Computed values

Ta₃Cr₄ (space group I4/mmm), same cell size and shape as Ta₃Nb₄ by DFT (r2SCAN) → net spin moment 1.1 μB per atom
Sc₆WO₁₂ (space group R3̄), biaxially strained by -1.2% in the (0001) plane by DFT (r2SCAN) → direction-averaged hole mass m_h (harmonic mean) 1.179 mₑ, energy relative to the unstrained structure 3.798 meV/atom, average in-plane normal stress (+ tensile, − compressive) -4.174 GPa
Zn4SbP3I4 (space group Cm) by r2SCAN+D3(BJ) → formation energy -0.5 eV per atom
hexagonal close-packed Ar by HSE06+BSE → E_b^exc of the direct-exciton ground state 2.439 eV, lowest bright exciton energy 7.761 eV, n at 589 nm including e–h interaction 1.384 [experimental value: Ar (fcc, Fm-3m): exciton binding energy = 2.36 eV (Wannier series Rydberg, fitted for n >= 2); Ar (solid, Fm-3m): refractive index = 1.29 (20 K)]
In₃P₂As (space group P4̄m2), ordered P4̄m2 structure with 22% unlike-atom pairs by DFT (r2SCAN) → formation energy -0.4 eV per atom
CoRu₂Ni₃Si₆ (space group P4mm) by MACE-MPA-0 (machine-learned potential) → formation energy -0.5 eV per atom
TiZrN₂ (space group C2/m), [010] axis strained uniaxially by +1.6% by DFT (PBEsol) → cell volume per atom 11 Å^3/atom
Ba₂Au₂Zn (space group C2/m), biaxially strained by +0.8% in the (001) plane by DFT (PBEsol) → cell volume per atom 29 Å^3/atom
InAl₄As₄Sb (space group I4̄m2) by GFN1-xTB (tight binding) → minimum optical phonon frequency ω_min at the Γ point (imaginary modes negative) -37.08 1/cm
SrBPO₅ (space group P3₂21), same cell size and shape as BaBPO₅ by hybrid DFT (HSE06) → strong-absorption onset (α = 10 μm⁻¹) 8.774 eV, 589 nm reflectivity 5.267 %, refractive index at a wavelength of 589 nm 1.596, extinction coefficient κ (λ = 589 nm) 0.000, refractive index at a wavelength of 193 nm 1.727, extinction coefficient κ (λ = 193 nm) 0.000
BaCaAl₄O₈ (space group Pm), biaxially strained by -0.75% in the (100) plane by HSE06+BSE → E_b^exc of the direct-exciton ground state 0.832 eV, lowest bright exciton energy 5.370 eV, 589 nm reflectivity 9.465 %, refractive index at a wavelength of 589 nm 1.889
Pb2TeS (space group P4/mmm) by DFT-LDA (remark: without LO-TO splitting) → highest-frequency Γ mode without LO–TO splitting 97 1/cm